First-principles data

* Ba2EuCaMg2 [I4/mmm]: AM05+U (remark: not the ground state) total magnetic moment per atom 1.3 μ_B/atom
* V3S5Se [P3m1]: rVV10 total magnetic moment per atom 0.3 μ_B/atom
* BeMn4Se2Te3 [Cm]: DFT (PBEsol) (remark: not the ground state) total magnetic moment per atom 2.0 μ_B/atom
* CrPt2Ni2 [C2/m], on the lattice of WPt2Ni2: DFT (LDA) total magnetic moment per atom 0.1 μ_B/atom
* FeNi2S4 [C2/m], at the lattice parameters of FeNi2Se4: DFT (PBEsol) (remark: doubtful: it relaxed to a cell whose proportions differ from the given one's by over 8%) total magnetic moment per atom 0.3 μ_B/atom
* Pt4Ni [C2/m]: PBEsol+SOC total magnetic moment per atom 0.2 μ_B/atom